First-principles data

According to HSE12s, trigonal Sr₂GeSe₃ [P3̄m1, trigonal] has a theoretical band gap of 2.11 eV.
According to SevenNet-0 (machine-learned potential), tetragonal FePd₃Al₄ [P4/mmm, tetragonal] has a volume of 13.8 Å³ per atom.